First-principles data

r2SCAN+rVV10 gives the reaction O-[C3H9Si]* + WOCl4 → O-WOCl3* + [C3H9Si]Cl at a full inhibitor layer of (dimethylamino)trimethylsilane (bound by SiMe3(NMe2) + H* → SiC3H9* + C2H7N; 2.7 per nm²), less one molecule per cell, on amorphous Al2O3 with 7.2 OH/nm² (A = 1.11 nm² per cell) (remark: one patch of a glass that a learned potential made; the slab has a lower form) a Si–Cl distance between the reacting atoms in the transition state of 2.58 Å, a W–O distance between the reacting atoms in the transition state of 1.96 Å, a Si–O distance between the reacting atoms in the transition state of 2.01 Å and a W–Cl distance between the reacting atoms in the transition state of 2.52 Å.
r2SCAN+rVV10 predicts that the reaction O-[C2H6ClSi]* + HfCl4 → O-HfCl3* + [C2H6ClSi]Cl at a full inhibitor layer of dichlorodimethylsilane (bound by SiMe2Cl2 + H* → SiC2H6Cl* + HCl; 3.3 per nm²), less one molecule per cell, on amorphous HfO2 with 6.7 OH/nm² (A = 1.19 nm² per cell) (remark: an unconfirmed saddle; one patch of a glass that a learned potential made) has a Si–Cl distance between the reacting atoms in the transition state of 2.15 Å, a Hf–O distance between the reacting atoms in the transition state of 1.96 Å, a Si–O distance between the reacting atoms in the transition state of 2.21 Å and a Hf–Cl distance between the reacting atoms in the transition state of 3.97 Å.
r2SCAN+rVV10 predicts that the reaction O-[C5H10F3Si]* + MoCl5 → O-MoCl4* + [C5H10F3Si]Cl at a full inhibitor layer of (dimethylamino)dimethyl(3,3,3-trifluoropropyl)silane (bound by SiMe2(C2H4CF3)(NMe2) + H* → SiC5H10F3* + C2H7N; 2.1 per nm²), less one molecule per cell, on amorphous SiO2 with 4.1 OH/nm² (A = 1.45 nm² per cell) (remark: one patch of a glass that a learned potential made; the slab has a lower form) has a Si–Cl distance between the reacting atoms in the transition state of 2.40 Å, a Mo–O distance between the reacting atoms in the transition state of 2.33 Å, a Si–O distance between the reacting atoms in the transition state of 1.93 Å and a Mo–Cl distance between the reacting atoms in the transition state of 2.43 Å.